First-principles data

| crystal | case | theory | remark | result |
|---|---|---|---|---|
| bare (110) face of tungsten | reaction Ru(acac)3 → C15H20O6Ru* + H* (by C-H scission; Ru(acac)3 = tris(acetylacetonato)ruthenium), A = 1.48 nm², P = 10 Pa | transition-state theory on r2SCAN+rVV10 | this method missed its lab check on sticking probabilities; a lower path may exist; assumes that the H is carried off; crowded by its periodic images; the adsorbed molecule has a nearly broken bond | log₁₀ of the net reaction rate per surface site (s⁻¹) at 150 °C, side reactions ignored -10.6; log₁₀ of the net reaction rate per surface site (s⁻¹) at 250 °C, side reactions ignored -5.8; log₁₀ of the net reaction rate per surface site (s⁻¹) at 350 °C, side reactions ignored -2.5; log₁₀ of the net reaction rate per surface site (s⁻¹) at 450 °C, side reactions ignored -0.2 |
| clean Cu(111) compared with amorphous Ta2O5 with an OH density of 4.7 nm⁻² | initial uptake of tetraisopropoxohafnium with no inhibitor, gas-phase precursor at a pressure of 10 Pa | transition-state theory on r2SCAN+rVV10 (no better than guessing on published processes) | this method missed its lab check on sticking probabilities; first steps on ideal surfaces, not a film's selectivity; one patch of a glass that a learned potential made; the slab has a lower form; this approach missed its lab check on selectivity; uptake on Cu(111) may be too high; uptake on Ta2O5 may be too high | decadic logarithm of the uptake rate ratio r(Cu(111))/r(Ta2O5) at 350 °C 0.0 |
| bare (110) face of copper | tetrakis(dimethylamido)hafnium adsorbed on a full inhibitor layer of aniline (bound by aniline → C6H6N* + ½ H2; 3.7 per nm²), supercell area of 1.08 nm² | rev-vdW-DF2//r2SCAN+rVV10 | not checked against measurements | adsorption energy for molecular (undissociated) adsorption, negative if favourable -0.66 eV |
| methylated amorphous SiO2 (a model of SiOCH), with 2.8 Si-CH3 and 1.4 OH per nm² | reaction O-H* + Mn(iPr-amd)2 → O-Mn(iPr-amd)* + HiPr-amd (Mn(iPr-amd)2 = bis(N,N'-diisopropylacetamidinato)manganese), 1.45 nm² cell, gas at 10 Pa | transition-state theory on HSE06-D3(BJ)//r2SCAN+rVV10 | r2SCAN+rVV10 missed its lab check on sticking probabilities; an upper limit; no saddle was found; one patch of a glass that a learned potential made; the slab may have a lower form | log₁₀ of the net reaction rate per surface site (s⁻¹) at 150 °C, side reactions ignored 4.1; log₁₀ of the net reaction rate per surface site (s⁻¹) at 250 °C, side reactions ignored 4.1; log₁₀ of the net reaction rate per surface site (s⁻¹) at 350 °C, side reactions ignored 4.1; log₁₀ of the net reaction rate per surface site (s⁻¹) at 450 °C, side reactions ignored 4.0 |
| clean W(110) compared with amorphous HfO2 with an OH density of 6.7 nm⁻² | initial uptake of WF6 with no inhibitor, gas-phase precursor at a pressure of 10 Pa | transition-state theory on optB88-vdW//r2SCAN+rVV10 (no better than guessing on published processes) | r2SCAN+rVV10 missed its lab check on sticking probabilities; first steps on ideal surfaces, not a film's selectivity; one patch of a glass that a learned potential made; this approach missed its lab check on selectivity; uptake on HfO2 may be too high | decadic logarithm of the uptake rate ratio r(W(110))/r(HfO2) at 250 °C 0.0; decadic logarithm of the uptake rate ratio r(W(110))/r(HfO2) at 400 °C 0.0; decadic logarithm of the uptake rate ratio r(W(110))/r(HfO2) at 550 °C 0.0 |
| Ru(0001), with a quarter layer of O in hcp hollows (2×2) | reaction HfCl4 → HfCl3* + Cl* at a full inhibitor layer of butanethiol (bound by BuSH → C4H9S* + ½ H2; 5.7 per nm²), less one molecule per cell,, 1.76 nm² cell, gas at 10 Pa | transition-state theory on r2SCAN+rVV10 | not checked against measurements; from a constrained structure, not a true saddle; the inhibitors move aside, over an unknown barrier; the reference layer relaxed to a lower form; the top may be a constrained point on the way into the layer; with estimated vibrations | Arrhenius activation energy for reaction from the adsorbed state (250 °C) 0.69 eV; log10 of the frequency factor for reaction of the adsorbed molecule in s⁻¹ at 250 °C 12.1; log10 of the rate constant from the adsorbed state in s⁻¹ at 250 °C 5.4; lg(k_rev/s⁻¹), T = 250 °C 1.0; log10 of the forward rate per site in s⁻¹ at 250 °C, ignoring the reverse reaction -4.6 |
| amorphous Al2O3 surface with an OH density of 7.2 nm⁻² | reaction C6H15Si* + H2 → C6H16Si + H* at a full inhibitor layer of butyl(dimethylamino)dimethylsilane (bound by SiMe2(nBu)(NMe2) + H* → SiC6H15* + C2H7N; 2.7 per nm²), A = 1.11 nm², P = 10 Pa | transition-state theory on optB88-vdW//r2SCAN+rVV10 | r2SCAN+rVV10 missed its lab check on layers' densities and losses; one patch of a glass that a learned potential made; the slab has a lower form; with estimated vibrations | log10 of the rate constant from the adsorbed state in s⁻¹ at 250 °C -11.0 |
| clean TiN(100) surface | reaction AlHMe2 → C2H6Al* + H* (by C-H scission, on the surface's metal atoms; AlHMe2 = hydridodimethylaluminium) at a full inhibitor layer of butanethiol (bound by BuSH → C4H9S* + ½ H2; 5.6 per nm²), supercell area of 1.78 nm² | r2SCAN+rVV10 | not checked against measurements; an unconfirmed saddle; other bonds change too; the inhibitors move aside, over an unknown barrier; the reference layer relaxed to a lower form | saddle-point energy relative to the isolated reactants 1.67 eV; inhibitor-induced shift in transition-state energy (inhibited minus uninhibited surface, each at its best site) 2.41 eV |